DFT results

HSE06 predicts that the (010) surface of strontium lead tin oxide Sr2PbSnO6 (P21/c, #14) (8.8-Å-thick slab) has a calculated direct band gap of 2.228 eV.